(112̄0)-oriented Ga₂Al₂BAs₅ surface (space group R3m), 5.8-Å-thick slab
functional: HISS
theoretical lowest direct band-gap energy E_dir: 0.740 eV

(101̄0)-oriented Ba₂PrSbO₆ surface (space group R3̄), 3.5-Å-thick slab
functional: DFT (PBEsol)
net magnetization: 0.20 μB/atom